- beta-silicon carbide, cobalt dopant on a carbon site, charge state +2, 1 unpaired electron, off-center Co, resembling a vacancy-interstitial pair, phonon-carrier scattering neglected, defect concentration 1×10²⁰ cm⁻³: PBEsol (partly with r²SCAN force constants) + T-matrix and Boltzmann transport (remark: the same calculation in r2SCAN missed its lab check on dopants that give free carriers; leaves out scattering by the defect's spin or reorientation; from a small supercell, whose images affect the defect strongly; the force constants are rough; sensitive to a small gap between the defect's levels) mean phonon-defect scattering rate from the mass change alone (2 THz) 0.24 ns⁻¹, mean phonon-defect scattering rate from the mass change alone (3 THz) 1.5 ns⁻¹, mean phonon-defect scattering rate from the mass change alone (4 THz) 6.9 ns⁻¹, mean phonon-defect scattering rate from the mass change alone (6 THz) 100 ns⁻¹, mean phonon-defect scattering rate from the mass change alone (8 THz) 95 ns⁻¹, mean phonon-defect scattering rate from the mass change alone (12 THz) 52 ns⁻¹
- wurtzite indium nitride (P63mc), silicon dopant on an indium site, q = +1, defect density 1×10²⁰ cm⁻³, without phonon-carrier scattering: r²SCAN + T-matrix and Boltzmann transport (remark: this method missed its lab check on dopants that give free carriers) mean phonon-defect scattering rate from the mass change alone (0.5 THz) 0.011 ns⁻¹, mean phonon-defect scattering rate from the mass change alone (1 THz) 0.17 ns⁻¹, mean phonon-defect scattering rate from the mass change alone (1.5 THz) 0.79 ns⁻¹, mean phonon-defect scattering rate from the mass change alone (2 THz) 2.3 ns⁻¹, mean phonon-defect scattering rate from the mass change alone (3 THz) 19 ns⁻¹, mean phonon-defect scattering rate from the mass change alone (4 THz) 48 ns⁻¹
- zinc telluride (F-43m), hydrogen dopant on a tellurium site, 1×10²⁰ cm⁻³ defects in the +1 charge state, H displaced on relaxation into an interstitial–vacancy-like pair, without phonon–carrier scattering: HSE06 (partly with r²SCAN force constants) + T-matrix and Boltzmann transport (remark: the same calculation in r2SCAN missed its lab check on dopants that give free carriers) mean phonon-defect scattering rate from the mass change alone (0.5 THz) 0.083 ns⁻¹, mean phonon-defect scattering rate from the mass change alone (1 THz) 1.4 ns⁻¹, mean phonon-defect scattering rate from the mass change alone (1.5 THz) 9.3 ns⁻¹, mean phonon-defect scattering rate from the mass change alone (2 THz) 36 ns⁻¹
- zinc-blende boron phosphide (F-43m), lanthanum dopant on a boron site, 1×10²⁰ defects per cm³ in the +1 charge state, 1 unpaired spin each, La displaced from the lattice site, without phonon-carrier scattering: r²SCAN + T-matrix and Boltzmann transport (remark: this method missed its lab check on dopants that give free carriers; leaves out scattering by the defect's spin or reorientation; rough, as its electronic state depends on the k-points; rough, as an atom is too loosely held to be harmonic) mean phonon-defect scattering rate from the mass change alone (1.5 THz) 0.75 ns⁻¹, mean phonon-defect scattering rate from the mass change alone (2 THz) 3.0 ns⁻¹, mean phonon-defect scattering rate from the mass change alone (3 THz) 37 ns⁻¹, mean phonon-defect scattering rate from the mass change alone (4 THz) 570 ns⁻¹, mean phonon-defect scattering rate from the mass change alone (6 THz) 100 ns⁻¹, mean phonon-defect scattering rate from the mass change alone (8 THz) 73 ns⁻¹
- indium gallium zinc oxide (R3m), antimony dopant on a gallium site, ordered structure, neutral charge state, defect concentration 1×10²⁰ cm⁻³: PBEsol (partly with r²SCAN force constants) + T-matrix and Boltzmann transport (remark: the same calculation in r2SCAN missed its lab check; the real, disordered material conducts heat much less well) mean phonon-defect scattering rate from the mass change alone (1.5 THz) 0.39 ns⁻¹
- monoclinic zirconia (P21/c), hydrogen dopant on an oxygen site, 1×10²⁰ defects per cm³ on 3-coordinated O sites, each of charge -1, excluding phonon scattering by free carriers: HSE06 (partly with r²SCAN force constants) + T-matrix and Boltzmann transport (remark: the same calculation in r2SCAN missed its lab check on dopants that give free carriers; the change in the bonds probably reaches beyond the atoms calculated; the host's anharmonic force constants fit less well than usual) mean phonon-defect scattering rate from the mass change alone (1.5 THz) 0.014 ns⁻¹, mean phonon-defect scattering rate from the mass change alone (2 THz) 0.043 ns⁻¹, mean phonon-defect scattering rate from the mass change alone (3 THz) 0.24 ns⁻¹, mean phonon-defect scattering rate from the mass change alone (4 THz) 3.3 ns⁻¹, mean phonon-defect scattering rate from the mass change alone (6 THz) 9.2 ns⁻¹, mean phonon-defect scattering rate from the mass change alone (8 THz) 22 ns⁻¹
- β-Si3N4 (P63/m), H on N's site, 2c (on the threefold axis) N site, charge -2, H relaxed off the site, like an interstitial beside a vacancy, no free-carrier scattering, 1e20 defects/cm³: HSE06 (partly with r²SCAN force constants) + T-matrix and Boltzmann transport (remark: the same calculation in r2SCAN missed its lab check on dopants that give free carriers; this method makes the pure crystal's conductivity far too high; rough, as an atom is too loosely held to be harmonic) mean phonon-defect scattering rate from the mass change alone (2 THz) 0.026 ns⁻¹, mean phonon-defect scattering rate from the mass change alone (3 THz) 0.17 ns⁻¹, mean phonon-defect scattering rate from the mass change alone (4 THz) 0.33 ns⁻¹, mean phonon-defect scattering rate from the mass change alone (6 THz) 2.1 ns⁻¹, mean phonon-defect scattering rate from the mass change alone (8 THz) 9.4 ns⁻¹, mean phonon-defect scattering rate from the mass change alone (12 THz) 16 ns⁻¹
- wurtzite zinc oxide, antimony dopant on a zinc site, 1 × 10²⁰ cm⁻³ defects in the +2 charge state, 1 unpaired electron each, excluding scattering by free carriers: PBEsol (partly with r²SCAN force constants) + T-matrix and Boltzmann transport (remark: the same calculation in r2SCAN missed its lab check on dopants that give free carriers; leaves out scattering by the defect's spin or reorientation) mean phonon-defect scattering rate from the mass change alone (1.5 THz) 1.2 ns⁻¹, mean phonon-defect scattering rate from the mass change alone (2 THz) 6.9 ns⁻¹, mean phonon-defect scattering rate from the mass change alone (3 THz) 21 ns⁻¹, mean phonon-defect scattering rate from the mass change alone (4 THz) 15 ns⁻¹
- zinc-blende GaSb (F-43m), Mn on Ga's site, charge -1, 5 unpaired electrons, no free-carrier scattering, 1e20 defects/cm³: r²SCAN + T-matrix and Boltzmann transport (remark: this method missed its lab check on dopants that give free carriers; leaves out scattering by the defect's spin or reorientation) mean phonon-defect scattering rate from the mass change alone (0.5 THz) 0.00085 ns⁻¹, mean phonon-defect scattering rate from the mass change alone (1 THz) 0.019 ns⁻¹, mean phonon-defect scattering rate from the mass change alone (1.5 THz) 0.30 ns⁻¹, mean phonon-defect scattering rate from the mass change alone (2 THz) 1.1 ns⁻¹, mean phonon-defect scattering rate from the mass change alone (3 THz) 0.13 ns⁻¹
- c-boron arsenide, titanium dopant on a boron site, Q = -1 e, N_unpaired = 2, Ti shifted off the lattice site (quasi-interstitial with adjacent vacancy), free-carrier scattering omitted, N_defect = 1 x 10^20 cm^-3: r²SCAN + T-matrix and Boltzmann transport (remark: this method missed its lab check on dopants that give free carriers; leaves out scattering by the defect's spin or reorientation) mean phonon-defect scattering rate from the mass change alone (1.5 THz) 0.059 ns⁻¹, mean phonon-defect scattering rate from the mass change alone (2 THz) 0.21 ns⁻¹, mean phonon-defect scattering rate from the mass change alone (3 THz) 1.5 ns⁻¹, mean phonon-defect scattering rate from the mass change alone (4 THz) 9.8 ns⁻¹, mean phonon-defect scattering rate from the mass change alone (6 THz) 12 ns⁻¹, mean phonon-defect scattering rate from the mass change alone (8 THz) 4.6 ns⁻¹